DFT results

## gaseous V2(OiPr)8, from the crystal with space group P-1, 1 formula unit per primitive cell
r2SCAN on an unrelaxed geometry taken from a crystal results
energy of the broken-symmetry S = 0 state relative to the S = 1 state: 1.0 kJ/mol
energy of the S = 0 state relative to the S = 1 state: 125 kJ/mol
energy of the S = 2 state relative to the S = 1 state: 318 kJ/mol
energy of the S = 3 state relative to the S = 1 state: 652 kJ/mol